According to HISS, missing O atom with 2 H atoms added, near the boundary of amorphous SiO2 on amorphous InGaZnO4 (within non-crystalline InGaZnO4, 6.3 Å from interface no. 2) (remark: one site in one model; the glass itself may hold the carrier; the passivant doesn't stay bonded at the defect; includes a wider rearrangement of the stack; an unsure charge correction; its depth differs with its charge; the same calculation in HSE06 missed its lab check) has a (+4/+2) charge transition level above the VBM of amorphous InGaZnO4 of 3.24 eV.